DFT results

Formula	Space group	System	Method	Remark	Result
the reaction CH3N(CH2)NH2* → CH2N(CH2)NH2* + H* on Ir(111)	-	-	r2SCAN+rVV10//rev-vdW-DF2	the same calculation in rev-vdW-DF2 missed its lab check	activation barrier relative to the adsorbed reactant 0.74 eV
gas-phase dissociative ionization e⁻ + PdCp → Pd + Cp⁺ + 2 e⁻	-	-	ωB97M-V//ωB97X-D3(BJ)	not checked against measurements; a structure keeps a stray imaginary mode	minimum energy thermochemically required for the reaction at 0 K 10.04 eV
bilayer-stepped 4H-SiC(000-1), otherwise H-saturated	-	reaction SiH2Cl* + H* → SiH2* + HCl(g) (elimination from an adsorbed fragment; the group's Cl leaves with the other site's H, and its Si atom bonds to that site) at two neighbouring atoms of a step's edge (Si-SiH2Cl and Si-H), 2.62 nm² surface cell	r2SCAN+rVV10	not checked against measurements	barrier height 2.59 eV; backward barrier from the adsorbed products 0.43 eV
beta-Ga2O3	-	lithium in an interstitial position, q = +1, without phonon-carrier scattering, orientational average	r2SCAN + T-matrix and Boltzmann transport	this method missed its lab check on dopants that give free carriers; the defect's scattering is probably a little low	phononic thermal conductivity at room temperature with 1 × 10¹⁷ defects per cubic centimeter 18.7 W/mK; lattice thermal conductivity κL (300 K, 1e18 defects/cm³) 18.7 W/mK; lattice heat conductivity for 1 × 10¹⁹ defects per cubic centimeter at room temperature 18.4 W/mK; kph (300 K, defect conc. 1e20 cm⁻³) 16.3 W/mK; κL at room temperature with 1 × 10²¹ defects/cm³ 10.3 W/mK
SiClN(CH3)2* dissociation into N(CH3)2* + SiCl* on the silicon-terminated (210) surface of TiSi (b < c < a setting)	-	-	optB88-vdW//rev-vdW-DF2	not checked against measurements	reaction energy with each species adsorbed separately 0.54 eV
dissociative electron ionization of gaseous Cu(allyl) to Cu⁺, an allyl radical and 2 electrons	-	-	B2GP-PLYP-D3(BJ)//ωB97X-D3(BJ)	not checked against measurements	minimum energy thermochemically required for the reaction at 0 K 9.67 eV
InGaZnO4 in the amorphous phase	-	Zn atom (bonded to 4 O; 3.42 Å from the defect) at an O vacancy (charge 0; the missing O was bonded to 1 In, 1 Ga and 2 Zn; nearest metals Zn at 1.5 Å, Ga at 2.0 Å, Zn at 2.3 Å, In at 2.9 Å and Ga at 3.3 Å)	r2SCAN	not checked against measurements; a learned potential made the glass; with the core hole its sign may differ	initial-state Zn 1s core-level binding energy shift relative to the Zn average in the defect-free film 0.24 eV; initial-state chemical shift of the Zn 1s XPS binding energy from the same atom's defect-free value 0.01 eV
α-GeSe	Pnma	antimony substitutional on germanium	HSE06	this method missed its lab check	most positive stable charge state 1 e; lowest stable charge state -1 e
tetragonal (P4mm) KNbO3(001) sandwiched between short-circuited Ag(001) electrodes	-	17 cation planes thick, ending in NbO2, fcc Ag strained to fit the film, abrupt single-domain model, polarity named as it started	r2SCAN+rVV10	not checked against measurements	mean out-of-plane polar cation–anion displacement δz in the bulk crystal 0.14 angstrom
fourth intermediate in the aqueous cleavage of the Si-O bond of SiF3-OSiH3 (a cluster model of SiO2) by NH2O⁻	-	3 further explicit waters, etchant at 1 mol/L, associative path; at this point: adduct	B3LYP-D4/C-PCM	-	Si–O distance to the leaving group 1.750 angstrom
•Si≡Si3 defect near the SiO2/Si(001) interface in model 3	-	0.8 Å into the Si from interface 2, total charge +1, reaction: Si-H + H on an anion → bare Si + H2	r2SCAN + harmonic transition-state theory	one path at one site in one model; the H2 is bound to the site; the reactants have a lower arrangement; only H's modes are counted; no tunnelling; the same calculation in HSE06 missed its lab check	ratio of forward rate constants for H and D, kf(H)/kf(D), at 125 °C 2.9; ratio of forward rate constants for H and D, kf(H)/kf(D), at 400 °C 2.0
the gas-phase reaction GaCl2I → GaClI + Cl	-	-	PBE0-D3(BJ)	-	d(Ga-Cl) to the leaving ligand in the reactant 2.111 angstrom; total Mayer-Wiberg bond order to the leaving ligand 0.98; relaxed bond force constant k_relaxed for the bond that dissociates 259 N/m; q_Bader(leaving ligand) in the reactant -0.55 e; electronic dissociation energy to unrelaxed fragments 396 kJ/mol
clean (-111) surface of monoclinic HfO2	-	ordered monolayer of the alcohol C4H10O (R-OH → RO* + H*, R = butyl, H* on a surface anion)	r2SCAN+rVV10 on rev-vdW-DF2 geometries	not checked against measurements; a small difference, which magnifies errors; at one density or more, protons moved, so the layer isn't quite the equation's product	ΔE per added molecule (2.29 → 4.58 molecules/nm², ΔE < 0 favorable) -1.6 eV
TiO2 in the rutile structure with Nd on 2 of the Ti sites and 1 O site left vacant in 16 formula units	-	minimum-energy configuration among those examined, symmetry P1, at zero applied stress	r2SCAN+rVV10	not checked against measurements; the rutile cell is partly reconstructed; the rutile cell can't hold a distortion that may lower it; 4f levels left out	calculated band gap 2.54 eV
amorphous ternary oxide containing indium and zinc in a mole ratio of 1 to 5	-	Zn atom (bonded to 5 O; 2.67 Å from the defect) at interstitial H (charge +1; as a hydroxyl; nearest metals Zn at 2.4 Å, Zn at 2.5 Å, Zn at 2.6 Å, Zn at 2.6 Å and Zn at 2.7 Å)	HSE06 on r2SCAN geometries	such values missed their lab check; a learned potential made the glass; includes a lasting rearrangement of the glass	zinc-67 quadrupolar coupling C_Q 13.5 MHz
pristine Ru(0001)	-	TiCl4 adsorbed on a full inhibitor layer of (dimethylamino)trimethylsilane (bound by SiMe3(NMe2) → SiC5H14N* + ½ H2; 1.9 per nm²), less one molecule per cell,, 1.57 nm² supercell	r2SCAN+rVV10	not checked against measurements	energy change on adsorption of the intact molecule (negative if bound) -3.69 eV
Zn + Mo system (two neutral atoms in free space)	-	lowest state identified, spin-unrestricted SCF	scalar-relativistic r2SCAN	-	net unpaired electron count at an internuclear distance of 0.3 Å 2; net unpaired electron count at an internuclear distance of 0.35 Å 0.00; net unpaired electron count at an internuclear distance of 0.4 Å 0.00; net unpaired electron count at an internuclear distance of 0.45 Å 0.00; net unpaired electron count at an internuclear distance of 0.5 Å 0.00; net unpaired electron count at an internuclear distance of 0.6 Å 2
NH2/fluorinated α-Al2O3(0001) (15.3 bridging F nm⁻²)	-	molecularly adsorbed at 0.73 per nm²	r2SCAN+rVV10	-	surface deformation energy 0.02 eV; adsorbate contribution to the deformation energy 0.00 eV; ΔE_int of the deformed adsorbate and slab -0.16 eV; non-local dispersion part of the adsorption energy -0.07 eV; change in zero-point vibrational energy on adsorption 0.03 eV; highest adsorbate harmonic frequency 3453 cm^-1
amorphous ternary oxide containing indium and gallium in a mole ratio of 3 to 1	-	O atom (bonded to 4 In; 3.29 Å from the defect) at interstitial H (charge +1; as a hydroxyl; nearest metals In at 2.5 Å, In at 2.6 Å, In at 2.8 Å, In at 2.9 Å and In at 2.9 Å)	r2SCAN	such values missed their lab check; a learned potential made the glass	C_Q(¹⁷O) 3.28 MHz; ηQ 0.31
dried amorphous SiO2 surface with strained, exposed Si and a free OH density of 1.4 nm⁻²	-	Xe atom (in FXe; bonded to F, and to O of the surface) of reacted XeF2 (split into FXe (on O) and F (on Si)), surface coverage 0.69 nm⁻²	PBEsol ΔSCF on r2SCAN+rVV10 geometries	its lab check passed, but had no case like this; one small patch, and a learned potential made the glass; the surface is metastable, as it has a lower form; other products may be lower; less sure, as electrons probably drifted into a level that the hole pulls down	EB(Xe 3d5/2) (adsorbate-free surface E_vac = 0, calibrated to one experimental line) 678.18 eV
elementary step ScI3* + H* → ScI2* + HI* on Al/Sc-terminated Al3Sc(111)	-	-	rev-vdW-DF2	this method missed its lab check; no saddle, and the path may rise further; the top lies below the separated reactants or products	activation energy along the proposed path, from separately adsorbed reactants 2.27 eV
(Sc, V)-codoped t-ZrO2 (P42/nmc) with dopants on 3.12% and 3.12% of cation sites, respectively	-	σ = 0, single SQS configuration, Zr30ScVO64	r2SCAN+rVV10	not checked against measurements	bulk modulus (Voigt–Reuss–Hill average) 190 GPa; shear modulus (Voigt–Reuss–Hill average) 67 GPa
transformation of SiF3(CH3) plus S(O)2(OH)(OOH) into SiF3(OCH3) plus H2SO4 under aqueous conditions	-	purely implicit solvation in pure water, undissociated molecules at 1 M	DLPNO-CCSD(T)/CBS//B3LYP-D4 plus ωB97M-V/SMD solvation	checked against only a few measurements	change in Gibbs energy on reaction at 25 °C -338.3 kJ/mol
amorphous In-Ga-Zn oxide (In:Ga:Zn = 3:1:1)	-	O atom (neighbours Zn at 1.92 Å (which has 4 O), Zn at 1.94 Å (4 O), Zn at 1.96 Å (4 O), In at 2.17 Å (6 O); 2.98 Å from the defect) at an O vacancy (charge 0; the missing O was bonded to 2 In and 2 Zn; nearest metals In at 1.7 Å, Zn at 2.1 Å, In at 2.2 Å, Zn at 2.6 Å and Ga at 3.2 Å)	r2SCAN ΔSCF	not checked against measurements; a learned potential made the glass	O 1s core-level shift (CLS) from the mean O binding energy in the pristine film 0.17 eV